Calculated properties

* AuAs (P4/nmm): rVV10 min. optical phonon freq. at Γ (imag. as negative) -102.3 1/cm
* MgVO$_{3}$ (Cmcm): r2SCAN min. optical phonon freq. at Γ (imag. as negative) 92.38 1/cm
* Ba$_{2}$ZnSeO$_{6}$ (Fm$\bar{3}$m), +1.2% biaxial strain in the (001) plane: PBEsol min. optical phonon freq. at Γ (imag. as negative) 105.5 1/cm
* Ga$_{3}$AlP$_{2}$As$_{2}$ (Fmm2), +1.8% shear strain between [010] and [001]: PBEsol min. optical phonon freq. at Γ (imag. as negative) 88.47 1/cm
* LiHfPtTl (F$\bar{4}$3m): PBEsol min. optical phonon freq. at Γ (imag. as negative) 123.5 1/cm, mean high-frequency relative permittivity 18.45, κ$_{l}$,avg (300 K) 4.981 W/m·K, average lattice thermal conductivity of the isotopically pure crystal at 300 K 5.010 W/m·K, directionally averaged long-wavelength refractive index 4.295, double refraction (n$_{e}$ − n$_{o}$) 0.000
* BeAg2GeS4 (No. 82): PET-MAD-S 1.6 (machine-learned potential) min. optical phonon freq. at Γ (imag. as negative) 39.36 1/cm
* Sb$_{4}$Se$_{3}$ (R$\bar{3}$m): optPBE-vdW min. optical phonon freq. at Γ (imag. as negative) 26.31 1/cm
* Ga$_{3}$AlPAs$_{3}$ (P3m1), +2% biaxial strain in the (0001) plane, other dimensions held: PET-OMat-S+D3(BJ) (machine-learned potential) min. optical phonon freq. at Γ (imag. as negative) 48.82 1/cm
* Li$_{3}$PTe$_{4}$ (P$\bar{4}$3m): PET-OMAD-S (machine-learned potential) min. optical phonon freq. at Γ (imag. as negative) 33.93 1/cm
* In$_{4}$Ga$_{2}$P$_{5}$As (P3m1): PBEsol min. optical phonon freq. at Γ (imag. as negative) 33.48 1/cm, κ$_{l}$,avg (300 K) 20.53 W/m·K, in-plane (⊥ c) lattice thermal conductivity at 300 K 23.29 W/m·K, average lattice thermal conductivity of the isotopically pure crystal at 300 K 20.74 W/m·K
* NaCdBi (F$\bar{4}$3m): SOGGA min. optical phonon freq. at Γ (imag. as negative) 97.31 1/cm
* Mg$_{3}$Zn$_{2}$O$_{5}$ (C2/m), +1.5% biaxial strain in the (010) plane: MACE-MPA-0 (machine-learned potential) min. optical phonon freq. at Γ (imag. as negative) 122.5 1/cm
* chalcopyrite AgAlTe$_{2}$: PBEsol min. optical phonon freq. at Γ (imag. as negative) 32.45 1/cm, κ$_{l}$,avg (300 K) 2.416 W/m·K, in-plane (⊥ c) lattice thermal conductivity at 300 K 2.473 W/m·K, lattice thermal conductivity in the c direction at 300 K 2.301 W/m·K, average lattice thermal conductivity of the isotopically pure crystal at 300 K 2.429 W/m·K
* Sr$_{3}$Fe$_{2}$O$_{5}$ (Immm), at 2 GPa: r2SCAN min. optical phonon freq. at Γ (imag. as negative) 89.17 1/cm
* TaSnSe$_{2}$ (P$\bar{6}$m2): rev-vdW-DF2 min. optical phonon freq. at Γ (imag. as negative) 27.72 1/cm
* V$_{5}$Pt (Cmmm): PBEsol min. optical phonon freq. at Γ (imag. as negative) 155.9 1/cm
* BaPtSe (P63/mmc): r2SCAN min. optical phonon freq. at Γ (imag. as negative) 39.93 1/cm
* AgHg2GaTe4 (I-42m), -2.4% biaxial strain in the (001) plane: PET-OMAD-S+D3(BJ) (machine-learned potential) min. optical phonon freq. at Γ (imag. as negative) 10.88 1/cm
* ScY$_{2}$N$_{3}$ (Immm): PET-OMat-S (machine-learned potential) min. optical phonon freq. at Γ (imag. as negative) -66.78 1/cm
* BeZn$_{3}$Te$_{4}$ (P$\bar{4}$3m), +1.5% biaxial strain in the (111) plane: PBEsol min. optical phonon freq. at Γ (imag. as negative) 60.65 1/cm, mean high-frequency relative permittivity 8.651, directionally averaged long-wavelength refractive index 2.941, double refraction (n$_{e}$ − n$_{o}$) -0.029
* β-TeO$_{3}$: PBEsol min. optical phonon freq. at Γ (imag. as negative) 197.7 1/cm, κ$_{l}$,avg (300 K) 49.06 W/m·K, in-plane (⊥ c) lattice thermal conductivity at 300 K 42.16 W/m·K, lattice thermal conductivity in the c direction at 300 K 62.86 W/m·K, average lattice thermal conductivity of the isotopically pure crystal at 300 K 50.74 W/m·K
* Hf$_{3}$Ti$_{2}$In (Cmmm), at 6 GPa: HSE06 min. optical phonon freq. at Γ (imag. as negative) 99.79 1/cm
* Hf$_{4}$PtZn (Cmmm): PBEsol min. optical phonon freq. at Γ (imag. as negative) 53.05 1/cm
* CuSiO$_{3}$ (Pmma), -0.5% biaxial strain in the (001) plane: r2SCAN+D3(BJ) (remark: not the ground state) min. optical phonon freq. at Γ (imag. as negative) 45.89 1/cm
* PdAu2Zn2 (R-3m), -1.5% biaxial strain in the (0001) plane: MACE-MPA-0 (machine-learned potential) min. optical phonon freq. at Γ (imag. as negative) 85.69 1/cm
* TlF (P4/nmm), at 1 GPa: r2SCAN+rVV10 min. optical phonon freq. at Γ (imag. as negative) 41.10 1/cm
* CsKS (P42/mmc): r2SCAN min. optical phonon freq. at Γ (imag. as negative) 49.52 1/cm
* Be$_{4}$HgS$_{5}$ (R3m): PET-MAD-S 1.6 (machine-learned potential) min. optical phonon freq. at Γ (imag. as negative) 35.10 1/cm
* Ba$_{3}$Lu$_{4}$O$_{9}$ (R3), -1.2% biaxial strain in the (10-10) plane: PBEsol min. optical phonon freq. at Γ (imag. as negative) 35.34 1/cm, mean high-frequency relative permittivity 4.429, directionally averaged long-wavelength refractive index 2.105
* Hf$_{2}$Ti$_{2}$As (P$\bar{3}$m1): MACE-MPA-0 (machine-learned potential) min. optical phonon freq. at Γ (imag. as negative) 63.41 1/cm
* Na2CaHfTe4 (P2/m), at 8 GPa: HSE06 min. optical phonon freq. at Γ (imag. as negative) 48.11 1/cm
* Co$_{2}$SbAsO$_{2}$ (P2$_{1}$): r2SCAN min. optical phonon freq. at Γ (imag. as negative) 131.3 1/cm